the ordered Cd0.2Zn0.8Se(001) surface (I-4m2) (terminated by a half layer of Zn over Se, Zn, Se and Cd, from the bulk band edges) was studied in r2SCAN meta-GGA, where its ionization energy equals 5.7 eV.
the Cs2RbYF6(210) surface (Fm-3m) (terminated by F over RbYF2, from the bulk band edges) was studied in r2SCAN meta-GGA, where its ionization energy equals 7.6 eV.
Within r2SCAN meta-GGA, the triclinic WO3(010) surface (terminated by 2 O over W2O4, from the bulk band edges) is found to have an ionization energy of 8.1 eV.
the Sn2Nb2O7(010) surface (C2/m) (terminated by Sn over 2 O, from the bulk band edges) was studied in r2SCAN meta-GGA, where its ionization energy equals 5.3 eV.
the CdI2-type TiCl2(11-22) surface (terminated by a half layer of Cl over Ti, 2 Cl and Ti, from the bulk band edges) was studied in HSE06 hybrid DFT, where its ionization energy equals 5.2 eV.
Within HSE06 hybrid DFT, the CaGe(PO4)2(11-2) surface (C2/m) (terminated by O over O, from the bulk band edges) is found to have an ionization energy of 9.0 eV.
Within HSE06 hybrid DFT, the La3BO3N2(100) surface (Pnma) (terminated by O over O and O, from the bulk band edges) is found to have an ionization energy of 5.0 eV.
Within HSE06 hybrid DFT, the (110) surface of Na2LiBe2F7 (P-421m) (ending in BeF over 2 F, from the bulk band edges) is found to have an ionization energy of 9.8 eV.